Computed values

Crystal  System  Functional  Remark  Segregation energy from a substitutional site in bulk WSi2 (negative if bound) (most stable site) [eV]
Mn replacing Si at the coincidence heterointerface of the tetragonal polymorph of WSi2, (110) face, and the Ti-terminated (111) face of TiN  one solute atom per 0.71 nm², matched at 4:9 surface cells, rotated by 0.2°, TiN strained by 1.2% and 0.4%  DFT (PBEsol)  not checked against measurements; an idealized interface, with no sites tried inside the TiN  -0.56